Computed values

perovskite strontium ferrate(IV), point defect Sb$_{Fe}$, 1 out of 7
functional: r²SCAN
lattice parameter a: 3.871 Å
average nearest-neighbor distance at the 6-coordinate dopant site: 1.957 Å
relative change in volume per atom: 3.498 %

InGaPAs(100) slab [#25], 10.1 Å thick film
functional: optPBE-vdW
electron affinity (EA): 4.24 eV

PtPdCu$_{2}$ [#225]
functional: PET-OMat-S (machine-learned potential)
incompressibility: 166 GPa

Cs$_{2}$RuO$_{2}$Cl$_{4}$(100) slab [#139], 10.9 Å thick film
functional: r²SCAN
computed minimum direct energy gap: 1.282 eV